Compound, Space group, Case, Functional, Remark, Result
P63mc GaN(10-10) on P2/c InTaO4(010), -, -, r2SCAN+rVV10, -, ideal work of separation (W_sep) 2.13 J m⁻²; shortest film–substrate distance 1.95 Å; interfacial dipole 0.545 eV
Rh3Al on amorphous ZrO2, -, -, r2SCAN, a learned potential made the glass, vacuum work function of the separated metal slab 4.51 eV; work of separation with slabs frozen at the interface geometry 2.10 J m⁻²
"cubic NaBr(110) on top of tetragonal K2PdCl4(001), coincidence cell 2", -, -, r2SCAN+rVV10, -, ideal work of separation (W_sep) 0.214 J m⁻²; shortest film–substrate distance 2.76 Å; interfacial dipole 1.92 eV
Mg2 P2 Pd5, P4/mmm, -, PBEsol, -, ΔEf -0.70 eV/atom
"InxAl1−xN (x = 0.25)–AlxGa1−xN (x = 0.625) heterointerface, coherently strained to (10−10)-oriented Al0.75Ga0.25N", -, -, HSE06 with spin–orbit coupling, this method failed a lab check: barrier for holes, valence band lineup (In0.25Al0.75N measured from Al0.625Ga0.375N) 0.106 eV
rutile IrO2(100) on trirutile MgTa2O6(100), -, -, r2SCAN+rVV10 with HSE06 band edges, this method failed a lab check: a barrier's change between two metals on one substrate, electron injection barrier 1.86 eV; hole injection barrier 2.58 eV
Co3 H1 Si6, P-3m1, partner: Cu(111), r2SCAN+rVV10, -, interfacial adhesion work W_adh with Cu(111) at the r²SCAN+rVV10 level 2.00 J m⁻²; wetting ratio with the copper (111) surface calculated using r2SCAN with the rVV10 van der Waals correction 0.54; r2SCAN+rVV10 interfacial energy with Cu(111) 0.27 J m⁻²
Mo2C on ZnS(001), -, -, r2SCAN, -, interfacial energy 1.41 J m⁻²